Computed values

r2SCAN on r2SCAN+rVV10 geometries gives a C atom (bonded to 3 H and O; one of 4 alike) of intact adsorbed Hf(OMe)4 on (-111)-oriented monoclinic ZrO2 after surface hydroxylation (4.5 × 10¹⁴ OH/cm² in bridging sites) (surface coverage 0.75 nm⁻²) (remark: a bond of the surface opens) an atoms-in-molecules (AIM) charge on C in the ground state of 0.56 e, a Bader charge on C in the core-hole state, including the charge of the hole of -0.52 e, a gain in QTAIM electron population of the adsorbate due to the core hole (exaggerates the charge transfer) of 0.15 and a range (max − min) of C 1s shifts over like atoms in the initial-state approximation of 0.40 eV.
rev-vdW-DF2 gives the band of the Al-O stretch of OH bonded to Al (mixed with the bend of OH bonded to Al; motion of the slab's own bonds; the higher in wavenumber of 2 such; 2 modes per cell) on AlN(0001) with Al on-top site coverages θ(OH) = 0.75 and θ(H2O) = 0.25 (lateral cell size 1.0 nm²) (remark: not checked against measurements; the slab has an unscreened polarization field) an I_IR per cell (E ⊥ surface) of 60 km/mol.
r2SCAN+rVV10 predicts that the etch step *Sn + *OH + HCl(g) + H2O(g) → *Sn-Cl + H2O(g) + H2O(g) (HCl turning OH into H2O, with H2O as the proton's relay) on hydroxylated rutile SnO2(110), with 4.7 terminal OH and 4.7 bridging OH per nm² (periodic slab with a lateral area of 1.29 nm²) (remark: not checked against measurements; a barrierless path may exist; may be too low, as electrons may enter the slab's coarsely sampled conduction band; sensitive to the slab's thickness) has an E_TS − E_intermediate of 0.62 eV.
rev-vdW-DF2//r2SCAN+rVV10 gives the removal of one surface atom as Pd(g) on Cl-adsorbed Pd(111) (θ = 7.6 Cl/nm², initially adsorbate-free surface) (lateral cell area of 0.79 nm²) (remark: not checked against measurements; an upper bound; its electronic state is in doubt; r2SCAN+rVV10's magnetism here may be an artefact) an E_rem, lowest value among the sites found, any ligands sourced from the surface of 4.36 eV.
HSE06+D3(BJ) + transition-state theory with a kT/h prefactor gives an O vacancy near the interface of amorphous Al2O3 on SnO(001) (2.7 Å into the SnO from interface 1, total charge 0, reaction: the O vacancy + H2 → 2 H on its cations) (remark: one path at one site in one model; not checked against measurements) a log10 of the forward rate constant (s⁻¹) from the ZPE-corrected barrier at 125 °C of -0.4, a log10 of the forward rate constant (s⁻¹) from the ZPE-corrected barrier at 400 °C of 5.3, a log10 of the backward rate constant in s⁻¹, including ZPE correction, at 125 °C of 1.6 and a log10 of the backward rate constant in s⁻¹, including ZPE correction, at 400 °C of 6.5.
DD-RSH-CAM gives the point defect Al_Zn in sphalerite (ZnS) an Al–S nearest-neighbour bond length for charge +1 of 2.26 Å and a displacement of Al from the lattice site in charge state +1 of 0.01 Å.
PBEsol on r2SCAN geometries gives the point defect Mn_i in TiSi (Pnma, no. 62) (remark: not checked against measurements) a solution energy of Mn relative to bulk Mn of 2.70 eV.
HSE06 hybrid DFT gives the Se-for-N substitution at a threefold N bonded to two Ga and one Al, close to the interface between SiO2 and the polar faces of Al0.25Ga0.75N (depth 1.1 Å in the Al0.25Ga0.75N, N-polar (000-1) face against SiO2, interface 2) (remark: one site in one model; shallow levels aren't counted; a charge that is stable in HSE06 wasn't tried in r2SCAN) a stable defect charge at E_F − E_V = 0, with E_V that of Al0.25Ga0.75N of 1 e and a stable defect charge state at E_F = E_C of Al0.25Ga0.75N of 0.00 e.
rev-vdW-DF2 predicts that Ta(CH3O)5(NH2)* dissociation into Ta(CH3O)5* + NH2* on the nitrogen-terminated (10-11) surface of ε-TaN has a Ta–N distance in the transition state, breaking bond of 2.78 Å, a magnitude of the imaginary frequency at the transition state in the rigid-slab approximation of 87 cm-1, a net Bader charge on the adsorbate in the activated complex of -1.09 e and a ZPE(TS) − ZPE(reactant state) of -0.04 eV.
DD-PBE0 on HSE06 geometries gives P on Si's site next to P on Si's site in ZrSiO4 (I41/amd) (charge +1, spin 1/2, about Cs symmetry, nucleus: P with 4 O at 1.53 to 1.55 Å, part of the defect, 3.02 Å from the atom with the most spin) (remark: this charge is never the stable one) a Voronoi atomic spin population ρ of 0.000 electrons.
B3LYP-D4/C-PCM predicts that the second transition state in the aqueous cleavage of the Mo-N bond of MoO2(OH)-NHMoO2OH (a cluster model of the oxidised surface of a nitride of Mo) by HCl (3 further explicit waters, etchant at 1 mol/L, its parts already together, a path on which the metal first binds the new group; at this point: Mo-N breaks and H transfer) has a length of the Mo–N bond to the leaving group of 2.329 Å and an absolute value of the imaginary frequency of 762 cm-1.
r2SCAN meta-GGA gives interstitial Ga in Ta5N6 (P63/mcm) a q_Bader(Ga) of 1.67 e, a magnetic moment on the Ga atom of 0 μB, a V_rel of 5.6 Å3 and a minimum Ga-N distance of 2.09 Å.
HISS predicts that the H_i–Hf_Al pair in α-Al2O3 (R-3c, no. 167) (spin state with total moment 0 μB for defect charge +2 and 1 μB for defect charge +1, metastable form of the defect at charge +2) (remark: one charge is never the lowest (negative U); the pair isn't bound at some charges; one vibration describes it poorly; such barriers missed their lab check, and real ones can be far lower) has a hole capture barrier E_b (classical, CCD, initial charge state q = +1) of 0.12 eV.
DFT (PBEsol) predicts that a 3-atom In cluster on bare β-Mo2N(001) (lowest flat-lying form) has a minimum In–In distance within the cluster of 3.19 Å, a shortest bond length to surface N of 2.34 Å, a cluster net charge from Bader analysis of 0.05 e, a net spin magnetisation of the cluster by Hirshfeld partitioning of 0.0 μB and a metal–support adhesion energy of the whole cluster, with the free cluster held in its adsorbed shape (positive if bound) of 6.70 eV.
r2SCAN meta-GGA gives a Ga atom (bonded to 5 O; 3.70 Å from the defect) at an O vacancy holding two H (charge +2; as one H on metal and a hydroxyl; the missing O was bonded to 3 Ga; nearest metals Ga at 1.8 Å, Ga at 1.9 Å, Ga at 2.3 Å, Ga at 3.0 Å and Ga at 3.7 Å) in amorphous Ga2O3 (remark: such values missed their lab check; a learned potential made the glass; the sign means little, as η is near 1) a ⁷¹Ga quadrupolar coupling constant C_Q of 16.8 MHz and a η_Q of 0.97.
optB88-vdW//rev-vdW-DF2 gives the reaction Hf(N(CH3)2)3(Cp)* → Hf(cyclo[CCHCHCHCH])(N(CH3)2)3* + H* on Hf/N-terminated HfN(100) (remark: the same calculation in rev-vdW-DF2 missed its lab check) an energy barrier for the surface reaction from the adsorbed initial state of 0.82 eV and a transition-state level on the energy profile, with the gas-phase reactant as zero of -1.83 eV.
ωB97M-V/C-PCM//B3LYP-D4 with no outer waters predicts that the reaction [Au(C2H8N2)(H2O)2]³⁺ + C2H8N2 ⇌ [Au(C2H8N2)2]³⁺ + 2 H2O in aqueous solution (ligand, in any protonation state: ethylenediamine) (remark: the same calculation in ωB97M-V/SMD missed its lab check) has a log10 of the stability constant at 25 °C of 45.1.
dielectric-dependent r2SCAN hybrid on r2SCAN geometries predicts that interstitial sodium at the 30° Shockley partial with an silicon core in SiC (F-43m, no. 216) (Burgers vector 1/6⟨112⟩, line along ⟨110⟩, glide plane (111), core structure: glide set, with its core atoms paired along the line, one defect per 12.3 Å of line) (remark: the same calculation in r2SCAN missed its lab check in Si) has a defect–dislocation binding energy for q = +1, positive for attraction of 3.95 eV.
rev-vdW-DF2 gives SiH3CH3 adsorbed on CsCl-type RuSi(110), Ru/Si termination, O precoverage 13.4 nm⁻² (simulation cell of 0.97 nm² in the surface plane) (remark: the surface itself rearranges; the layer rearranges into a lower form than its reference; it may split as it lands; may include a further rebuilding of the surface) a net charge of the adsorbed species by Bader analysis of 0.01 e, a work function change upon adsorption, ΔΦ of 0.04 eV and a highest harmonic wavenumber of the adsorbate of 3030 cm-1.
r2SCAN on HSE06 geometries gives B on Ga's site next to Ga on As's site in zinc-blende GaAs (F-43m) (charge +1, spin 1/2, about Cs symmetry, nucleus: As with 4 Ga at 2.45 to 2.48 Å, 3.79 Å from the atom with the most spin, mean of 2 alike) (remark: probably depends on the cell's size; the isotropic part lacks core polarization; in a test radical the isotropic part was over 25% off the all-electron value) a Fermi contact hyperfine constant of ⁷⁵As of 33.2 MHz and an axial hyperfine interaction parameter b for ⁷⁵As (where A∥ = a + 2b) of 12.4 MHz.
r2SCAN meta-GGA gives an O atom (bonded to 1 In, 1 Ga and 1 Zn; 3.94 Å from the defect) at an O vacancy holding one H (charge -1; as H on metal; the missing O was bonded to 1 In, 1 Ga and 1 Zn; nearest metals Zn at 1.9 Å, Ga at 1.9 Å, In at 2.2 Å, Ga at 3.2 Å and In at 3.7 Å) in amorphous In-Ga-Zn oxide (In:Ga:Zn = 3:2:1) (remark: not checked against measurements; a learned potential made the glass; metals trap two of the electrons, and in HSE06 such forms are almost never as stable as charge +1; without the cell's charged background, about 0.2 eV higher per unit of positive charge; with the core hole its sign may differ) an O 1s binding energy shift in the initial-state approximation, relative to the O mean in the pristine film of 0.20 eV and an initial-state ΔBE(O 1s) vs. the same atom without the defect of -0.20 eV.
PBEsol on HSE06 geometries predicts that Ga on P's site in zinc-blende GaP (F-43m) (charge -1, spin 1/2, about Cs symmetry, nucleus: Ga with 1 Ga at 2.35 Å and 3 P at 2.37 to 2.38 Å, 2.35 Å from the atom with the most spin) has a Voronoi atomic spin population ρ of 0.006 electrons.
r2SCAN+rVV10 predicts that a gain peak (mostly the scissor of NH2 bonded to Hf) in the infrared difference spectrum (after less before, reacting groups only, field normal to the surface, 20 cm-1 line width) of the step N-Hf(NH2)(NEtMe)2* + NH3 → N-Hf(NH2)2(NEtMe)* + HNEtMe (earlier: Hf(NEtMe)4 binds at N-H and loses NEtMe as HNEtMe, then NH3 replaces the grafted group's NEtMe with NH2, releasing HNEtMe) on β-Si3N4(0001) with 6.0 NH2/nm² and 6.0 NH/nm² (lateral cell size 1.5 nm²) (remark: such values missed their lab check in r2SCAN+rVV10; the product may have lower forms) has a harmonic wavenumber of 1528 cm-1.
LAK on r2SCAN geometries gives an O atom (bonded to 3 In and 1 Zn; 3.72 Å from the defect) at an O vacancy holding one H (charge +1; as H on metal; the missing O was bonded to 3 In and 1 Zn; nearest metals In at 1.8 Å, Zn at 2.0 Å, In at 2.2 Å, Ga at 3.5 Å and Zn at 3.7 Å) in non-crystalline In–Ga–Zn oxide with [In]:[Ga]:[Zn] = 2:1:2 (remark: such values missed their lab check; a learned potential made the glass; includes a lasting rearrangement of the glass; the sign means little, as η is near 1) a ¹⁷O quadrupolar coupling constant C_Q of -1.38 MHz.
LAK on r2SCAN geometries gives an O atom (bonded to 4 In; 3.49 Å from the defect) at an O vacancy with one H 2.3 Å away (charge -1; as H on metal; the missing O was bonded to 1 In and 2 Zn; the metals nearest to the vacant site are Zn at 1.5 Å, Zn at 1.6 Å, In at 1.8 Å, In at 3.0 Å and In at 3.7 Å) in amorphous In-Zn oxide (In:Zn = 5:1) (remark: such values missed their lab check; a learned potential made the glass; it may ionize in a larger cell; metals trap two of the electrons, and in HSE06 such forms are almost never as stable as charge +1) a ¹⁷O quadrupolar coupling constant C_Q of 2.99 MHz.
r2SCAN meta-GGA predicts that Fe on Al's site at the As core of the 90° Shockley partial in AlAs (F-43m) (Burgers vector 1/6⟨112⟩, line along ⟨110⟩, glide plane (111), core structure: glide set, with the double-period reconstruction, one defect per 16.1 Å of line) (remark: this method missed its lab check in Si) has a defect–dislocation binding energy for q = 0, positive for attraction of 0.03 eV.
r2SCAN meta-GGA predicts that an O atom (bonded to 2 Ga and 1 Zn; 3.59 Å from the defect) at interstitial H (charge -1; as a hydroxyl; nearest metals In at 2.4 Å, Ga at 2.5 Å, Ga at 2.7 Å, In at 2.8 Å and In at 2.8 Å) in amorphous In-Ga-Zn oxide (In:Ga:Zn = 1:4:1) (remark: not checked against measurements; a learned potential made the glass; metals trap two of the electrons, and in HSE06 such forms are almost never as stable as charge +1; includes a lasting rearrangement of the glass; without the cell's charged background, about 0.2 eV higher per unit of positive charge; with the core hole its sign may differ) has an O 1s binding energy shift in the initial-state approximation, relative to the O mean in the pristine film of 0.07 eV and an initial-state ΔBE(O 1s) vs. the same atom without the defect of 0.23 eV.
HSE06 hybrid DFT predicts that the V_B–O_N pair in hexagonal BN (at the measured lattice, charge -1, spin 1/2, about C2v symmetry, nucleus: N with 2 B at 1.39 to 1.40 Å, with the most spin, mean of 2 alike) has a ¹⁴N principal hyperfine coupling constant (smallest in magnitude) of 77.5 MHz, a nitrogen-14 hyperfine interaction tensor eigenvalue with the middle absolute value of 80.6 MHz, a principal ¹⁴N hyperfine coupling constant of largest magnitude of 145 MHz and a core contribution to A_iso(¹⁴N) of -21.5 MHz.
HSE06 hybrid DFT gives the point defect Fe_i in AlGa3P4 (P-43m, no. 215) (ordered alloy) (remark: a lower state may be missing; less sure for a partly filled d or f shell; this method missed its lab check) a charge-state transition level (2+/1+) referenced to the VBM of 0.53 eV, a charge-state transition level (2+/1+) under the CBM of 1.75 eV, a charge-state transition level (1+/0) referenced to the VBM of 1.82 eV and a charge-state transition level (1+/0) under the CBM of 0.46 eV.
ωB97M-V//ωB97X-D3(BJ) gives the gas-phase dissociative ionization e⁻ + SnMe3(NMe2) → SnMe3 + NMe2⁺ (rearranged) + 2 e⁻ (remark: not checked against measurements) a thermochemical threshold at 0 K of 8.47 eV.
r2SCAN-D4//ωB97X-D3(BJ) gives the gas-phase oxidative addition Rh(EtCp) + CH4 → RhH(EtCp)(CH3) (remark: the same calculation in ωB97M-V missed its lab check on activation energies) a TS enthalpy at 298 K relative to separated reactants (singlet pathway, step 2 of 2) of -26.0 kJ/mol.
harmonic transition-state theory on RPBE//rev-vdW-DF2 gives the surface reaction CH3CH2I* → CH3CHI* + H* over Rh(111) in the presence of 1.9 adsorbed acac groups per nm² (1.57 nm² cell, acac: acetylacetonate) (remark: any barrier to entering the layer is left out) a log10 of the reactive sticking probability at 300 °C, assuming no blocking by the layer of -15.0.